Calculated properties

* 4H-SiC, point defect Ti_Si, 4H structure, k site of the Si sublattice, charge state 0, n_def = 1e20 cm⁻³, isotropic average: PBEsol (partly with r²SCAN force constants) + T-matrix and Boltzmann transport (remark: the same calculation in r2SCAN missed its lab check; from a small supercell, whose images affect the defect strongly) reduction of the lattice thermal conductivity at 300 K 47 %, added thermal resistivity at 300 K 2.1 m K/kW
* alpha-Al2O3 (R-3c), Sb on Al's site, neutral, 1e20 defects/cm³, averaged over directions: PBEsol (partly with r²SCAN force constants) + T-matrix and Boltzmann transport (remark: the same calculation in r2SCAN missed its lab check; may not be converged in the phonon mesh) reduction of the lattice thermal conductivity at 300 K 31 %, added thermal resistivity at 300 K 13 m K/kW
* zinc blende GaAs (F-43m, No. 216), point defect Mo_Ga, charge state +1, 2 unpaired electrons, free-carrier scattering neglected, defect concentration 1 × 10²⁰ cm⁻³: r²SCAN + T-matrix and Boltzmann transport (remark: this method missed its lab check on dopants that give free carriers; the defect's scattering is probably a little low; leaves out scattering by the defect's spin or reorientation) reduction of the lattice thermal conductivity at 300 K 24 %, added thermal resistivity at 300 K 7.5 m K/kW
* c-In2O3, point defect Al_In, indium site of S6 point symmetry, uncharged, [defect] = 1 × 10²⁶ m⁻³: PBEsol (partly with r²SCAN force constants) + T-matrix and Boltzmann transport (remark: the same calculation in r2SCAN missed its lab check) reduction of the lattice thermal conductivity at 300 K 5.8 %, added thermal resistivity at 300 K 4.8 m K/kW